Simulation summary

Within PW91, Cd2PCl in R-3m, no. 166 (same cell size and shape as Cd2AsCl) is found to have a calculated energy band gap of 0.00 eV.